formula; case; method; remark; result
Ge on Ga's site with added H near the interface of Si3N4 on the polar faces of GaN; 3.2 Å into the GaN from interface 1, the Ga face, (0001), of GaN against Si3N4; HSE; "one site in one model; the passivant doesn't stay bonded at the defect; its depth differs with its charge; not checked against measurements"; Eb(H) at constant q = +1 (vs. free H atom, Eb > 0 means bound) 0.62 eV
a-InGaZnO4 (cooling rate 3 K/ps); "O atom (neighbours Ga at 1.83 Å (which has 4 O), Zn at 1.98 Å (5 O), Zn at 2.02 Å (4 O), In at 2.24 Å (6 O); 2.24 Å from the defect) at an O vacancy (charge +2; the missing O was bonded to 2 Ga and 2 Zn; nearest metals Ga at 2.1 Å, Zn at 2.2 Å, Zn at 2.3 Å, Ga at 2.4 Å and In at 3.4 Å)"; LAK on r2SCAN geometries; "such values missed their lab check; a learned potential made the glass"; "C_Q(¹⁷O) -2.91 MHz; quadrupolar asymmetry parameter ηQ 0.78"
Ga(C2H5)3···F pre-reaction complex for gas-phase abstraction leading to Ga(CH3CH)(C2H5)2 + HF; doublet; ωB97X-D3(BJ); -; "C–H separation for the bond that undergoes scission in the reaction 1.10 Å; C-H Mayer bond order (bond broken by the reaction) 0.94; F–H distance (bond formed in the reaction) 2.97 Å; F-H Mayer bond order (bond formed by the reaction) 0.00"
a-In–Ga–Zn–O with cation ratio In:Ga:Zn = 1:3:2; "O atom (bonded to 3 Ga; 3.63 Å from the defect) at interstitial H (charge -1; as a hydroxyl; nearest metals Zn at 2.4 Å, Ga at 2.4 Å, In at 2.7 Å, Zn at 2.8 Å and Zn at 2.8 Å)"; r²SCAN; "such values missed their lab check; a learned potential made the glass; metals trap two of the electrons, and in HSE06 such forms are almost never as stable as charge +1"; "C_Q(¹⁷O) 4.88 MHz; quadrupolar asymmetry parameter ηQ 0.62"
bare GaN(10-10) surface; ordered monolayer of the phosphonic acid C12H27O3P (R-PO(OH)2 → RPO3H* + H*, R = dodecyl, H* on a surface anion), 2.43 molecules per nm², 2 per cell; r2SCAN+rVV10 on rev-vdW-DF2 geometries; "this kind of calculation missed its lab check; such changes were mostly too negative; protons moved, so the layer isn't quite the equation's product"; coating-induced work function change Δφ from the vacuum level shift under flat-band conditions 0.71 eV
amorphous Y2Si2O7; reaction Si-O + HF → Si-F + H-O of one molecule with one Si-O bond, at one 1.57 Å bond picked for a low transition state, with the attacked Si bonded to 4 O, and the leaving O to 1 Si and 2 Y at angles of 125° and 140° to the bond; r2SCAN+rVV10; "a learned potential made the glass; other bonds change too"; ΔE_ZPE (free gas + empty glass → pre-reactive complex) 0.08 eV
c-In2O3; missing indium atom next to oxygen-site fluorine (v_In–F_O), on the In site with 6 O neighbours at a mean 2.19 Å, net spin 2 μB at charge +2 and 1 μB at charge +1; DD-r2SCAN; "the same atoms are lower as another defect; such barriers missed their lab check, and real ones can be far lower"; "classical electron-capture energy barrier from the crossing of the configuration-coordinate curves, initial charge +2 0.30 eV; nonradiative electron capture barrier in the Marcus approximation, charge state +2 before capture 0.34 eV"
a-HfO2 with an areal fluorine density of 6.7×10¹⁴ cm⁻²; etch step *HfF4 + HCl(g) → *HfF4-Cl + H (on 1 O), where Cl is shared with Hf (HCl splitting its H-Cl bond), at a site where one Hf atom starts bonded to O at 1.96, O at 2.03, O at 2.03, F at 2.16, F at 2.18, F at 2.25, F at 2.43 Å, 1.19 nm² cell; r2SCAN+rVV10; "one patch of a glass that a learned potential made; one site of one small amorphous model; the saddle covers only a later part of the step; the saddle may be that of another motion; the surface is metastable, as it has a lower form"; "atomic charge of the reacting Hf atom at the transition state from Bader analysis 2.78 e; atomic charge of the reacting O atom at the transition state from Bader analysis -1.35 e; atomic charge of the reacting Cl atom at the transition state from Bader analysis -0.69 e; atomic charge of the reacting H atom at the transition state from Bader analysis 0.62 e"
amorphous Ga-Zn oxide (Ga:Zn = 2:1); O atom (bonded to 2 Ga and 1 Zn at 1.84 to 1.96 Å) (the lower in coupling of 2 such), defect-free, quenched sample 8; HSE06 on r2SCAN geometries; "such values missed their lab check; a learned potential made the glass"; C_Q(¹⁷O) 2.67 MHz
amorphous In-Zn oxide (In:Zn = 1:2); "O atom (bonded to 1 In and 3 Zn; 3.39 Å from the defect) at an O vacancy with one H 3.9 Å away (charge -1; as H on metal; the missing O was bonded to 1 In and 3 Zn; the metals nearest to the vacant site are In at 1.7 Å, Zn at 1.8 Å, In at 2.4 Å, In at 2.5 Å and Zn at 3.2 Å)"; r²SCAN; "such values missed their lab check; a learned potential made the glass; it may ionize in a larger cell; metals trap two of the electrons, and in HSE06 such forms are almost never as stable as charge +1; includes a lasting rearrangement of the glass"; "C_Q(¹⁷O) 2.56 MHz; quadrupolar asymmetry parameter ηQ 0.50"
gas-phase oxidative addition CuCp + CH3OH → CuH(CH3O)Cp; -; transition-state theory with Eckart tunneling on ωB97M-V//ωB97X-D3(BJ); "this method missed its lab check on rates; may be far slower at low pressure"; "log10(k∞/cm³ molecule⁻¹ s⁻¹) at 100 °C -27.0; log10(k∞/cm³ molecule⁻¹ s⁻¹) at 200 °C -24.2; log10(k∞/cm³ molecule⁻¹ s⁻¹) at 300 °C -22.3; log10(k∞/cm³ molecule⁻¹ s⁻¹) at 400 °C -20.9"
monoclinic ZrO2(-111) fluorinated to 18.0 F nm⁻²; etch step HCl(g) → Cl (on 1 Zr) + H (on 1 O), with the surface's Zr-F, Zr-F and Zr-F formed, and F-Zr, Zr-F and Zr-F parted (HCl splitting its H-Cl bond, starting over Zr and O), 1.33 nm² cell; r2SCAN+rVV10; the surface is metastable, as it has a lower form; "calculated electronic band gap of the thin slab prior to the step, with surface states included 4.71 eV; calculated thin-slab band gap including surface states with the products adsorbed 3.75 eV"